DFT results

| Crystal | Symmetry | Method | Result |
|---|---|---|---|
| KCu3O2 | R-3m | r2SCAN | ΔH$_f$ -0.70 eV/atom |
| BaWN$_3$ (barium tungsten nitride) | P2$_1$/c, #14 | HSE06 | calculated direct band gap 2.34 eV |